| Compound | System | Method | Remark | Result |
|---|---|---|---|---|
| CH2C(O)CHC(C)O adsorbed on the Ru(0001) surface | - | r2SCAN+rVV10//rev-vdW-DF2 | the same calculation in rev-vdW-DF2 missed its lab check | formation energy referenced to gas-phase CH4, H2O and H2 5.58 eV |
| acac adsorbed on Si-terminated CoSi2(111) precovered with 4.0 Si per nm² | 1.49 nm² cell, acac: acetylacetonate | rev-vdW-DF2 | this method missed its lab check on clean surfaces; the surface itself rearranges | formation energy referenced to gas-phase CH4, H2O and H2 3.99 eV |
| SiH3 on the (110) surface of molybdenum precovered with 3.6 bromine atoms per nm² | supercell area of 1.12 nm² | rev-vdW-DF2 | this method missed its lab check on clean surfaces; an adsorbed state may be short-lived | formation energy ΔEf with respect to gaseous SiH4 and H2 -2.03 eV; adsorption energy relative to that on the clean surface (positive = destabilized) 0.08 eV |
| cyclo[CH2CH2CH2CH2CH] on Si-terminated PtSi(011) (axes b < a < c) | - | optB88-vdW//rev-vdW-DF2 | the same calculation in rev-vdW-DF2 missed its lab check | formation energy ΔEf with respect to gaseous CH4 and H2 2.54 eV |
| F on O's site in amorphous Ga2O3 | at an O site originally bonded to Ga at 1.83 Å, Ga at 1.93 Å, Ga at 1.95 Å, Fermi level at the conduction band minimum, against ½F2 and ½O2 | HSE06 (relaxed in HSE06) | a learned potential made the glass; not checked against measurements; one site in one model | E^f (q = +1) 0.29 eV; E^f (q = -1) 0.92 eV |
| RuCl(CO) adspecies on the Al termination of RuAl(100) | - | rev-vdW-DF2 | this method missed its lab check | E_form (ref. Ru(s), CH4(g), H2O(g), HCl(g), H2(g)) 0.20 eV |
| SiHF adspecies on the Si termination of TaSi2(10-12) | - | RPBE//rev-vdW-DF2 | the same calculation in rev-vdW-DF2 missed its lab check; the surface itself rearranges | formation energy referenced to gas-phase HF, SiH4 and H2 -1.32 eV |
| interstitially incorporated N2 molecule in amorphous gallium-zinc oxide (Ga:Zn molar ratio of 1:5) | void-adjacent site, q = 0 geometry: N2 molecule, no metal bond on one N, d(N–Zn) = 2.45 Å for the other, EF = E_CBM, referenced to gas-phase N2 | r²SCAN | a learned potential made the glass; not checked against measurements; without dispersion; one site in one model | E^f (q = 0) 0.22 eV |
| F interstitial in amorphous In2O3 | at a site where it rests at charge -1 as a fluoride ion, with F bonded to In at 2.23 Å, In at 2.40 Å, In at 2.41 Å, In at 2.58 Å, Fermi level at the conduction band minimum, against ½F2 | HSE06 (relaxed in HSE06) | a learned potential made the glass; not checked against measurements; one site in one model | E^f (q = -1) -3.32 eV |
| CH3CH2CH2 adspecies on the Si termination of Mo3Si(110) | - | rev-vdW-DF2 | this method missed its lab check | formation energy ΔEf with respect to gaseous CH4 and H2 1.26 eV |
| V_O+H complex in a-InGaO with In:Ga = 2:1 | mean over 5 sites with 4 In around the site, Fermi level at the conduction band minimum, against ½O2 and ½H2 | HSE06 | a learned potential made the glass; not checked against measurements | E^f (q = +1) 2.73 eV |
| IrF on the (111) surface of iridium precovered with 3.9 carbon atoms per nm² | supercell area of 1.03 nm² | rev-vdW-DF2 | this method missed its lab check on clean surfaces; the search may have missed a lower arrangement of the layer | reaction energy of formation from solid iridium, gaseous HF and gaseous H2 0.64 eV; adsorption energy relative to that on the clean surface (positive = destabilized) -0.06 eV |
| adsorbed nitrogen atom on TiSi(210) with Si termination (unit cell with b < c < a) | - | optB88-vdW//rev-vdW-DF2 | the same calculation in rev-vdW-DF2 missed its lab check | formation energy ΔEf with respect to gaseous NH3 and H2 -0.47 eV |
| interstitial H near the interface of Si3N4 on the polar faces of GaN | 0.0 Å into the amorphous Si3N4 from interface 2, the N face, (000-1), of GaN against Si3N4, bonded to 1 N at charge +1, bonded to 1 N at charge -1, Fermi level at the VBM of GaN, against H2 molecules | r²SCAN | one site in one model; the defect moves or rebonds away from this site; not checked against measurements | defect formation energy E_f for q = +1 -1.87 eV |
| interstitial H near the interfaces of the HfO2/SiO2/Si(001) structure | 6.5 Å into the Si from interface 1, the upper (001) face of Si against SiO2, bonded to 2 Si at charge +1, bonded to 1 Si at charge -1, Fermi level at the VBM of Si, against H2 molecules | HISS | one site in one model; its depth differs with its charge; not checked against measurements | defect formation energy E_f for q = +1 0.67 eV |
| Ta(HCl)(NH2) adsorbed on the N termination of epsilon-TaN(10-11) | - | r2SCAN+rVV10//rev-vdW-DF2 | the same calculation in rev-vdW-DF2 missed its lab check; some starts fell apart, so it may be short-lived | formation energy ΔEf with respect to solid tantalum and gaseous HCl, NH3 and H2 -1.22 eV |